CaCeEuYBi2Au2O12 (space group P1, no. 1); a learned potential, on a structure that the potential relaxed and DFT didn't; volume of the MLFF-optimized structure without DFT optimization: 14.13 Å³ per atom; MLFF formation energy E_form of the MLFF-optimised structure without DFT re-optimisation: -2.180 eV atom⁻¹; MLP-predicted formation energy with respect to competing phases for a structure relaxed by the MLP only, without DFT: 67 meV atom⁻¹
LaBiO4 (space group P21/c, no. 14); a learned potential, on a structure that the potential relaxed and DFT didn't; volume of the MLFF-optimized structure without DFT optimization: 14.53 Å³ per atom; MLFF formation energy E_form of the MLFF-optimised structure without DFT re-optimisation: -2.178 eV atom⁻¹; MLP-predicted formation energy with respect to competing phases for a structure relaxed by the MLP only, without DFT: -19 meV atom⁻¹
Na4Cu2NiF10 (space group P21/c, no. 14); a learned potential, on a structure that the potential relaxed and DFT didn't; volume of the MLFF-optimized structure without DFT optimization: 11.85 Å³ per atom; MLFF formation energy E_form of the MLFF-optimised structure without DFT re-optimisation: -2.474 eV atom⁻¹; MLP-predicted formation energy with respect to competing phases for a structure relaxed by the MLP only, without DFT: 12 meV atom⁻¹
La8Al15 (space group R-3m, no. 166); a learned potential, on a structure that the potential relaxed and DFT didn't; volume of the MLFF-optimized structure without DFT optimization: 23.05 Å³ per atom; MLFF formation energy E_form of the MLFF-optimised structure without DFT re-optimisation: -0.476 eV atom⁻¹; MLP-predicted formation energy with respect to competing phases for a structure relaxed by the MLP only, without DFT: 53 meV atom⁻¹
CaSnGe2Se3S (space group Pmmm, no. 47); a learned potential, on a structure that the potential relaxed and DFT didn't; volume of the MLFF-optimized structure without DFT optimization: 23.39 Å³ per atom; MLFF formation energy E_form of the MLFF-optimised structure without DFT re-optimisation: -0.770 eV atom⁻¹; MLP-predicted formation energy with respect to competing phases for a structure relaxed by the MLP only, without DFT: 102 meV atom⁻¹
TaPtCu (space group Pnma, no. 62); a learned potential, on a structure that the potential relaxed and DFT didn't; volume of the MLFF-optimized structure without DFT optimization: 14.76 Å³ per atom; MLFF formation energy E_form of the MLFF-optimised structure without DFT re-optimisation: -0.401 eV atom⁻¹; MLP-predicted formation energy with respect to competing phases for a structure relaxed by the MLP only, without DFT: 43 meV atom⁻¹
Pt2ZrSe4 (space group P-1, no. 2); a learned potential, on a structure that the potential relaxed and DFT didn't; volume of the MLFF-optimized structure without DFT optimization: 22.62 Å³ per atom; MLFF formation energy E_form of the MLFF-optimised structure without DFT re-optimisation: -0.690 eV atom⁻¹; MLP-predicted formation energy with respect to competing phases for a structure relaxed by the MLP only, without DFT: 175 meV atom⁻¹
LuBe3N3 (space group R-3); a learned potential, on a structure that the potential relaxed and DFT didn't; volume of the MLFF-optimized structure without DFT optimization: 8.94 Å³ per atom; MLFF formation energy E_form of the MLFF-optimised structure without DFT re-optimisation: -1.292 eV atom⁻¹; MLP-predicted formation energy with respect to competing phases for a structure relaxed by the MLP only, without DFT: 169 meV atom⁻¹